{"formula": "BF3 adsorbed on bare wurtzite ZnO(10-10)", "case": "coverage 0.75 per nm², intact", "xc": "r²SCAN+rVV10", "shortest bond from adsorbate F to surface Zn [Å]": 2.06, "shortest bond from adsorbate B to surface O [Å]": 1.49, "largest-magnitude change in B-F bond length on adsorption (signed) [Å]": 0.161}